{"compound": "Fe3Co2Ni7", "space_group": "#5", "system": "(001) biaxial strain, ε = +2%", "method": "PBEsol", "DOS near EF (about ±0.4 eV) [states/eV per atom]": 0.858, "near-EF spin polarization [%]": -52.51, "largest local magnetic moment (spin contribution) [Bohr magnetons]": 2.793, "strain energy per atom [meV per atom]": 11.71, "average in-plane stress (σxx + σyy)/2 (tensile > 0) [GPa]": 8.439}
{"compound": "Ag3AuIn5Sn3", "space_group": "#8", "method": "PBEsol", "DOS near EF (about ±0.4 eV) [states/eV per atom]": 0.365}